We ran DFT (PBEsol) on Sr4Sn4AsP3 [Cm, No. 8] and found that its average distance d_avg from As to the 2 nearest atoms is 2.485 Å and its average distance d_avg from P to the 2 nearest atoms is 2.331 Å.
When BaAs2Bi [C2/m] is calculated with r2SCAN meta-GGA, the average distance d_avg from As to the 2 nearest atoms is 2.587 Å.